Calculated properties

| Formula | Symmetry | Theory | Vibrational free energy (50 K) [meV/atom] | Vibrational free energy (100 K) [meV/atom] | Vibrational free energy (200 K) [meV/atom] | Vibrational free energy (298 K) [meV/atom] | Vibrational free energy (600 K) [meV/atom] | Vibrational free energy (1000 K) [meV/atom] |
|---|---|---|---|---|---|---|---|---|
| BaS3 (barium trisulfide) | Aea2, No. 41 | r²SCAN+rVV10 | 33 | 28 | 6 | -27 | -168 | -415 |